Q: What does PBE+D3(BJ) give for MoSeTe in Pm, #6?
A: The enthalpy of formation is -0.38 eV atom⁻¹.